Calculated properties

orthorhombic antipolar HfO2 (space group No. 61, Pbca) containing samarium on 18.8% of its cation sites and charge-balancing oxygen vacancies on 4.69% of its O sites, stress-free, one quasi-random Hf26Sm6O61 cell by r2SCAN+rVV10 (remark: a more distorted form of the stress-free antipolar phase is lower) => volume per cation site 34.43 Å³